InAl3Sb4 [Pmm2] by GW (G0W0 from PBEsol) => theoretical band gap 1.22 eV
ScBiSb2Se6, sheet by DFT-PBEsol => hole mass (harmonic mean over directions) 0.873 m_e
CoPtSi2Ti2 [P21/m], uniaxially strained by +3.6% along [100] by DFT-PBEsol => density of states within about 0.4 eV of the Fermi level 0.650 states/eV per atom, energy relative to the unstrained cell 11.69 meV/atom, uniaxial stress, positive in tension 7.774 GPa
OSn, 2D sheet, uniaxial Δa/a0 = +4.8% at fixed transverse dimensions, with a the shortest lattice vector by HSEsol => theoretical band gap 3.57 eV